{"formula": "InHf2N", "sg": "No. 166", "xc": "DFT-LDA", "density of states within about 0.4 eV of the Fermi energy [states/eV per atom]": 0.371}
{"formula": "InBi", "sg": "P4/nmm", "case": "P substituting for In, 1 in 16", "xc": "SOGGA", "density of states within about 0.4 eV of the Fermi energy [states/eV per atom]": 0.386}